| crystal | space group | method | states at the Fermi level per eV per atom of its element (Sc 3d) | states at the Fermi level per eV per atom of its element (Al 3p) |
|---|---|---|---|---|
| AlSc$_{3}$ | P6$_{3}$/mmc | r²SCAN | 0.96 | 0.18 |